{"formula": "Be2SeS", "sg": "P-4m2", "xc": "the Bethe-Salpeter equation for an X-ray absorption spectrum (on r2SCAN's bands)", "σ_abs at the first Be K-edge XAS peak (BSE) [Mb]": 12.5}
{"formula": "SrBeF₄ (strontium fluoroberyllate)", "sg": "P2₁/c, #14", "xc": "the Bethe-Salpeter equation for an X-ray absorption spectrum (on r2SCAN's bands)", "σ_abs at the first Be K-edge XAS peak (BSE) [Mb]": 10.1}